Simulation summary

According to transition-state theory on optB88-vdW//r²SCAN+rVV10, the reaction [C5H7O2]* + HfCpCl3 → Cl* + [C5H7O2]Hf(C5H5)Cl2* (HfCpCl3 = trichloro(cyclopentadienyl)hafnium) at a full inhibitor layer of acetylacetone (enol) (bound by Hacac + OH* → C5H7O2* + H2O; 3.3 per nm²), less one molecule per cell, on amorphous HfO2 with 6.7 OH per nm² (1.19 nm² cell, gas at 10 Pa) (remark: not checked against measurements; a higher saddle may lie on the way; an unconfirmed saddle; in the adsorbed product the ligand only bridges to the surface; one patch of a glass that a learned potential made; the product can fall back, so it assumes a further step that takes 1 s; with estimated vibrations) has a base-10 logarithm of the per-site net rate in s⁻¹ at 150 °C, assuming no competing reactions of -7.6, a base-10 logarithm of the per-site net rate in s⁻¹ at 250 °C, assuming no competing reactions of -9.0 and a base-10 logarithm of the per-site net rate in s⁻¹ at 350 °C, assuming no competing reactions of -10.0.

According to transition-state theory on optB88-vdW//r²SCAN+rVV10, the reaction [C6H6N]* + LaCp3 → C5H5* + [C6H6N]La(C5H5)2 (LaCp3 = tris(cyclopentadienyl)lanthanum) at a full inhibitor layer of aniline (bound by aniline → C6H6N* + ½ H2; 4.5 per nm²) on bare TiN(100) slab (A = 1.78 nm², P = 10 Pa) (remark: not checked against measurements; an inhibitor lifts off the surface, over an unknown barrier; from a constrained structure, not a true saddle; its electronic state is in doubt; the final products' energy is unknown; with estimated vibrations) has a base-10 logarithm of the per-site net rate in s⁻¹ at 150 °C, assuming no competing reactions of -25.2, a base-10 logarithm of the per-site net rate in s⁻¹ at 250 °C, assuming no competing reactions of -20.6 and a base-10 logarithm of the per-site net rate in s⁻¹ at 350 °C, assuming no competing reactions of -17.4.